Within a learned potential, Sc6Nb3C8 (P-31m) (pair: Nb Sc) is found to have a cost of the cheapest exchange of two atoms by a learned potential, in cells that it relaxed and DFT didn't of -0.17 eV and a height of the lowest other order in the smallest cells, or in any if it lies clearly below the crystal, by a learned potential, in cells that it relaxed and DFT didn't of -25 meV per atom.
Within r²SCAN+rVV10, La5Au2Bi (I4/mcm) is found to have a volume of 31 Å³ per atom.
Neutral V_Te in RuTeS (Pbca, no. 61) (Te-rich) was studied in r²SCAN+rVV10, where its defect formation energy equals 3.9 eV.
cesium fluoride (P63/mmc, no. 194) was studied in r²SCAN, where its density equals 4.68 g/cm³, its energy above competing phases equals -347 meV/atom and its cohesive energy equals 3.63 eV/atom. Measurements on CsF (Fm-3m) find a cohesive energy of 711 kJ/mol (heats of formation). Measurements on CsF (NaCl structure, Fm-3m) find a density of 4.638 g/cm³ (298 K, X-ray density, X-ray diffraction).